DFT results

crystal	space group	method	result
cobalt zinc tin oxide (CoZnSnO₄)	Imma	PBEsol+DMFT	maximum long-time d-shell magnetic moment in the paramagnetic phase 2.864 Bohr magnetons; largest equal-time local magnetic moment of any d shell 2.889 Bohr magnetons
Zr₂Al₃ intermetallic	Fdd2	r2SCAN+SOC	electronic density of states near the Fermi level (within about 0.4 eV) 0.529 states/eV per atom